1. rutile tin dioxide (space group P4_2/mnm), gap: G0W0, wavelength: 193, thickness: 500: r²SCAN with independent particles and G0W0's gap polarization-dependent absorption edge shift 0.65 eV, α at λ = 193 nm 19.47 per μm, theoretical maximum solar cell efficiency for a film 500 nm thick 0.0 %, IPA optical dielectric constant 3.63, V_d 38.0 [lab value: electronic permittivity 4 (rutile)]
2. HoKO2 (space group R-3m), gap: own, wavelength: 589, thickness: 500: r²SCAN with independent particles and r²SCANh's gap polarization-dependent absorption edge shift 0.00 eV, α at λ = 589 nm 0.00 per μm, theoretical maximum solar cell efficiency for a film 500 nm thick 0.0 %, IPA optical dielectric constant 3.29, V_d 40.9
3. InMgAgSe3 (space group Cm): r²SCAN+rVV10 with independent particles and HSE06's gap polarization-dependent absorption edge shift 0.51 eV, IPA optical dielectric constant 6.12, theoretical maximum solar cell efficiency for a film 500 nm thick 26.7 %, α at λ = 589 nm 5.08 per μm
4. foordite (tin niobate), gap: HSE06, wavelength: 589, thickness: 500: r²SCAN with independent particles and HSE06's gap polarization-dependent absorption edge shift 0.22 eV, α at λ = 589 nm 0.00 per μm, theoretical maximum solar cell efficiency for a film 500 nm thick 8.7 %, IPA optical dielectric constant 5.91
5. low-temperature germanium disulfide (space group Fdd2), gap: HSE06, wavelength: 589, thickness: 500: r²SCAN with independent particles and HSE06's gap polarization-dependent absorption edge shift 0.03 eV, α at λ = 589 nm 0.00 per μm, theoretical maximum solar cell efficiency for a film 500 nm thick 0.7 %, IPA optical dielectric constant 5.18, V_d 17.5
6. monoclinic ZrO2 (space group P21/c), gap: HSE06, wavelength: 589, thickness: 500: r²SCAN with independent particles and HSE06's gap polarization-dependent absorption edge shift 0.56 eV, α at λ = 589 nm 0.00 per μm, theoretical maximum solar cell efficiency for a film 500 nm thick 0.0 %, IPA optical dielectric constant 4.46, V_d 40.3 [lab value: ZrO2 (phase not stated): electronic permittivity 4.8 (from refractive index squared)]
7. cesium pentatitanate (space group C2/m), gap: own, wavelength: 589, thickness: 500: r²SCAN with independent particles and r²SCANh's gap polarization-dependent absorption edge shift 0.42 eV, α at λ = 589 nm 0.00 per μm, theoretical maximum solar cell efficiency for a film 500 nm thick 0.0 %, IPA optical dielectric constant 4.10, V_d 24.8
8. V2FeO6 (space group C2/c): r²SCAN+U with independent particles and r²SCAN+U's gap polarization-dependent absorption edge shift 0.03 eV, IPA optical dielectric constant 5.45, α at λ = 589 nm 3.48 per μm, theoretical maximum solar cell efficiency for a film 50 nm thick 11.2 %
9. MgScO4B (space group Pnma), gap: G0W0, wavelength: 589, thickness: 500: r²SCAN with independent particles and G0W0's gap polarization-dependent absorption edge shift 0.20 eV, α at λ = 589 nm 0.00 per μm, theoretical maximum solar cell efficiency for a film 500 nm thick 0.0 %, IPA optical dielectric constant 2.92, V_d 73.0
10. VIn3O6 (space group Ia-3), gap: own, wavelength: 589, thickness: 50: r²SCAN+U with independent particles and r²SCAN+U's gap polarization-dependent absorption edge shift 0.00 eV, α at λ = 589 nm 0.36 per μm, theoretical maximum solar cell efficiency for a film 50 nm thick 1.56 %, IPA optical dielectric constant 4.55
11. SnAg2SeS2 (space group Cc), gap: HSE06, wavelength: 589, thickness: 500: r²SCAN with independent particles and HSE06's gap polarization-dependent absorption edge shift 0.25 eV, α at λ = 589 nm 13.78 per μm, theoretical maximum solar cell efficiency for a film 500 nm thick 28.3 %, IPA optical dielectric constant 7.89
12. tribarium silicate (space group I4/mcm), gap: HSE06, wavelength: 589, thickness: 500: r²SCAN with independent particles and HSE06's gap polarization-dependent absorption edge shift 0.12 eV, α at λ = 589 nm 0.00 per μm, theoretical maximum solar cell efficiency for a film 500 nm thick 0.0 %, IPA optical dielectric constant 3.40, V_d 47.1
13. Cu2ZnGeSe2S2 (space group Pmn21): r²SCAN with independent particles and HSE06's gap polarization-dependent absorption edge shift 0.23 eV, IPA optical dielectric constant 7.64, theoretical maximum solar cell efficiency for a film 500 nm thick 28.1 %, α at λ = 589 nm 5.18 per μm
14. Ge4TeS3 (space group P-1), gap: HSE06, wavelength: 589, thickness: 500: r²SCAN+rVV10 with independent particles and HSE06's gap polarization-dependent absorption edge shift 0.15 eV, α at λ = 589 nm 18.69 per μm, theoretical maximum solar cell efficiency for a film 500 nm thick 28.7 %, IPA optical dielectric constant 12.89
15. MgZn2S3 (space group Cmc21), gap: G0W0, wavelength: 589, thickness: 500: r²SCAN+rVV10 with independent particles and G0W0's gap polarization-dependent absorption edge shift 0.02 eV, α at λ = 589 nm 0.00 per μm, theoretical maximum solar cell efficiency for a film 500 nm thick 0.0 %, IPA optical dielectric constant 4.51, V_d 26.8
16. CuGeAsS (space group Pca2_1): r²SCAN+rVV10 with independent particles and HSE06's gap polarization-dependent absorption edge shift 0.29 eV, IPA optical dielectric constant 11.55, theoretical maximum solar cell efficiency for a film 500 nm thick 22.7 %, α at λ = 589 nm 16.11 per μm